ZnCuO2 (P4/mmm) / MACE-MPA-0 (machine-learned potential) (remark: doubtful: it includes the strain energy of another functional's geometry) / alloy formation enthalpy from the Fm-3m parent compounds ZnO and CuO: 12.08 meV per atom